When C_1 on Al(111) is calculated with r2SCAN+rVV10, the minimum adatom–Al distance at the TS of the lowest-barrier hop is 1.89 Å, the transition-state height above the clean surface's topmost atom, for the lowest-barrier hop is 0.77 Å and the absolute Hirshfeld spin moment of the adatom at the saddle point of the easiest hop is 0.00 Bohr magnetons.